SevenNet-l3i5 (machine-learned potential) predicts that PbBiBa2S6 (C2/m) has a lowest zone-center optical phonon frequency (negative if imaginary) of -40.95 1/cm.
PBEsol gives a sheet of CuBr a lowest zone-center optical phonon frequency (negative if imaginary) of 59.10 1/cm.
PET-MAD-S 1.6 (machine-learned potential) gives ZrVCSn (Pmm2) a lowest zone-center optical phonon frequency (negative if imaginary) of -82.17 1/cm.
PBE predicts that SnTiS (P3m1) has a lowest zone-center optical phonon frequency (negative if imaginary) of 71.66 1/cm.
PET-OMat-S (machine-learned potential) predicts that a two-dimensional (2D) nanosheet of NbS2 (niobium disulfide) has a lowest zone-center optical phonon frequency (negative if imaginary) of 211.7 1/cm.
PBEsol gives ordered Hf0.5Zr0.5O2 (I-4m2) (lattice parameters set to HfTiO4 values) a lowest zone-center optical phonon frequency (negative if imaginary) of -67.84 1/cm, an average ε∞ of 4.347, a directionally averaged long-wavelength refractive index of 2.085 and an optical anisotropy Δn (ne − no) of -0.060.
PET-OMat-S (machine-learned potential) predicts that ordered Mg0.2Cd0.2Hg0.6Se (Imm2) has a lowest zone-center optical phonon frequency (negative if imaginary) of 22.71 1/cm.
PET-OMat-S (machine-learned potential) predicts that SnP3 (tin triphosphide) (R-3m) (+4.5% [0001] uniaxial strain) has a lowest zone-center optical phonon frequency (negative if imaginary) of 72.60 1/cm.
PBE+D3(BJ) predicts that Bi2Te2Se (R-3m) (-4.5% biaxial strain in the (0001) plane, other dimensions held) has a lowest zone-center optical phonon frequency (negative if imaginary) of 45.99 1/cm.
GFN1-xTB (tight binding) predicts that Ga3PAs2 (P3m1) (biaxial ε∥ = +1.5%, (0001) plane) has a lowest zone-center optical phonon frequency (negative if imaginary) of 47.07 1/cm.
SevenNet-l3i5+D3(BJ) (machine-learned potential) gives WMoS2Se2 (Pm) (-3% biaxial strain in the (001) plane) a lowest zone-center optical phonon frequency (negative if imaginary) of 108.6 1/cm.
MACE-MPA-0 (machine-learned potential) predicts that Al2O2Se (I4/mmm) has a lowest zone-center optical phonon frequency (negative if imaginary) of -136.7 1/cm.
PBEsol gives RuSi (P213) (on the lattice of CoSi) a lowest zone-center optical phonon frequency (negative if imaginary) of 210.4 1/cm.
PET-OMAD-S (machine-learned potential) predicts that ordered ZnSe0.5Te0.5 (P3m1) (under +4.5% shear between [11-20] and [1-100]) has a lowest zone-center optical phonon frequency (negative if imaginary) of 43.97 1/cm.
GFN1-xTB (tight binding) predicts that a two-dimensional (2D) nanosheet of PtS2 (platinum disulfide) has a lowest zone-center optical phonon frequency (negative if imaginary) of 252.7 1/cm.
PBE+D3(BJ) predicts that ordered W0.5Mo0.5Se2 (P-6m2) (-2.25% [0001] uniaxial strain) has a lowest zone-center optical phonon frequency (negative if imaginary) of 33.10 1/cm.